Computed values

V5Ge2Si (space group I4/mcm) was studied in r²SCAN, where its nearest-neighbour Si–Si distance equals 2.37 Å, its nearest-neighbour V–V distance equals 2.37 Å and its shortest V–Ge distance equals 2.52 Å. Ag1 Cu1 S4 Sn2 (space group Fmm2) was studied in r²SCAN, where its R(450 nm) equals 24 %, its R(550 nm) equals 31 %, its R(633 nm) equals 35 % and its R(650 nm) equals 36 %. Pd1 Ru2 Zr3 (space group P4/mmm) was studied in r²SCAN, where its Zr 4d PDOS per atom integrated over occupied states equals 2.9, its centroid of the occupied Zr 4d PDOS (EF = 0) equals -2.82 eV, its Ru 4d PDOS per atom integrated over occupied states equals 7.4, its centroid of the occupied Ru 4d PDOS (EF = 0) equals -2.82 eV, its Pd 4d PDOS per atom integrated over occupied states equals 9.2 and its centroid of the occupied Pd 4d PDOS (EF = 0) equals -3.78 eV. Within r²SCAN, LaRuP (space group P213) is found to have an average volume per atom of 20.7 A^3/atom.